crystal; system; functional; remark; (-1/-2) charge transition level above the VBM of 4H-SiC [eV]; -1/-2 transition level below the CBM of 4H-SiC [eV]; thermodynamic charge-state transition energy (-1/-2) measured from the valence band top of amorphous SiO2 [eV]; CTL (-1/-2) depth below the a-SiO2 CBM [eV]
C interstitial (C_i) near the interface, nitrided SiO2 on 4H-SiC polar faces; 0.6 Å into the amorphous SiO2 from interface 2, the C face, (000-1), of 4H-SiC against nitrided SiO2, bonded to 2 C at charge +2, bonded to 1 C + 3 Si at charge -2; HSE06; "one site in one model; one charge is only metastable; includes a wider rearrangement of the stack; its depth differs with its charge; this method missed its lab check"; 4.45; -1.31; 6.73; 0.75